Computed values

Q: What does HSE06 give for Si2Ge2N4SO in Cm (2 + 2 superlattice)?
A: The average distance from Ge to its 3 nearest neighbors is 1.813 Å and the average distance from Si to its 3 nearest neighbors is 1.724 Å.

Task: estimate the r2SCAN result for YGaGe in P2/m (1 + 1 superlattice).
Answer: average distance from Ge to its 3 nearest neighbors 2.510 Å and average distance from Ga to its 3 nearest neighbors 2.490 Å

Task: estimate the PBEsol result for Cs2SnGeCl2Br4 in Cm (2 + 2 superlattice) (remark: doubtful: differences from other cells or methods may come from unequal k-meshes, smearings or other settings).
Answer: average distance from Ge to its 3 nearest neighbors 2.516 Å and average distance from Sn to its 3 nearest neighbors 2.761 Å

Task: estimate the r2SCAN result for YPtSiGe in Amm2 (1 + 1 superlattice).
Answer: average distance from Ge to its 3 nearest neighbors 2.447 Å

Task: estimate the r2SCAN+rVV10 result for Sn2Ge2SSe3 in Pm (2 + 2 superlattice).
Answer: average distance from Ge to its 3 nearest neighbors 2.553 Å and average distance from Sn to its 3 nearest neighbors 2.718 Å

Q: What does r2SCAN+rVV10 give for Sn2Ge2SeSTe2 in Pm?
A: The average distance from Ge to its 3 nearest neighbors is 2.638 Å.